Computed values

Formula & System & Functional & Remark & Quadrupole coupling C_Q of ¹⁷O [MHz] \\
\hline
InGaZnO$_4$ in a low-density amorphous state at 5.53 g/cm³ & O atom (bonded to 1 In and 3 Zn at 1.95 to 2.18 Å), defect-free, quenched sample 1 & r2SCAN with semicore states & such values missed their lab check; a learned potential made the glass & 2.49 \\